DFT results

r2SCAN+rVV10 gives Ba3ZnO4 (space group Pnma) a ΔHf of -2.52 eV per atom.
r2SCAN meta-GGA predicts that AlO₃Si (space group P3̄1m, trigonal) has a ΔHf of -2.94 eV per atom.
r2SCAN meta-GGA gives InLi₃Mg₄ (space group R3̄m, rhombohedral) a ΔHf of -0.14 eV per atom.
r2SCAN meta-GGA gives Al₁₆O₆₄PbSi₁₆Sr₇ (space group P3̄, trigonal) a ΔHf of -3.21 eV per atom.